Computed values

Formula & Symmetry & System & Method & Vacuum work function [eV] & measured \\
\hline
C40 Si$_2$Ta(0001) slab & - & d$_{slab}$ = 8.7 Å & DFT-PBEsol & 4.26 & Si2Ta (P6222): work function 4.71 eV (298 K) \\
B$_2$Ir$_2$Zn(101) slab & I4/mmm, No. 139 & d$_{slab}$ = 8.6 Å & DFT-PBEsol & 4.66 & - \\
STi(11-20) slab & P-6m2, No. 187 & d$_{slab}$ = 8.2 Å & DFT (LDA) & 3.77 & - \\
CSi3 & P3m1 & (11-20) surface, 10.1 Å film & DFT-PBE & 4.60 & - \\